Computed values

crystal & system & functional & remark & 0 K dissociation energy [eV] \\
\hline
Cl⁺ elimination from PbCl$_{2}$⁺ in vacuum to yield PbCl & - & ωB97M-V//ωB97X-D3(BJ) & not checked against measurements & 6.36 \\
H⁺ elimination from GaH(OH)$_{2}$⁺ in vacuum to yield Ga(OH)$_{2}$ & - & ωB97M-V//ωB97X-D3(BJ) & not checked against measurements & 6.28 \\
the gas-phase dissociation MoCl2(OH)⁻ → MoCl2 + OH⁻ & - & ωB97M-V//ωB97X-D3(BJ) & not checked against measurements & 4.39 \\
loss of F⁻ from gaseous AlF$_{2}$Br⁻ to give AlFBr & - & ωB97M-V//ωB97X-D3(BJ) & not checked against measurements & 4.33 \\
TiCl$_{2}$(OH)$_{2}$⁺ → TiCl(OH)$_{2}$⁺ + Cl (gas phase) & - & ωB97M-V//ωB97X-D3(BJ) & not checked against measurements & 1.42 \\
the gas-phase dissociation AlCl3(OH2)⁺ → AlCl2(OH2)⁺ + Cl & - & ωB97M-V//ωB97X-D3(BJ) & not checked against measurements & 1.13 \\
gas-phase dissociation CH2FCH2F⁻ (in loosely held pieces) → CH2FCHF⁻ (as loosely held pieces) + H & parent molecule: 1,2-difluoroethane & ωB97M-V//ωB97X-D3(BJ) & not checked against measurements; the ion is at best metastable; a dipole-bound anion wouldn't show in this basis & 1.34 \\
gas-phase dissociation Rh(acac)(C2H4)⁻ → Rh(C2H4) + acac⁻ & acac: acetylacetonato & ωB97M-V//ωB97X-D3(BJ) & not checked against measurements & 1.71 \\
formation of O⁺ and AsI$_{2}$ by cleavage of the rearranged molecular ion AsOI$_{2}$⁺ in the gas phase & - & ωB97M-V//ωB97X-D3(BJ) & not checked against measurements & 8.97 \\